Computed values

When layered hexagonal (held flat) Al0.75Sc0.25N with Ti on 12.5% of the cation sites and compensating vacancies on 4.17% of the cation sites (stress-free, one quasi-random Al28Sc12Ti6N48 cell) is calculated with r2SCAN meta-GGA (remark: not checked against measurements), the a lattice parameter is 3.423 angstrom and the cell length c is 4.285 angstrom.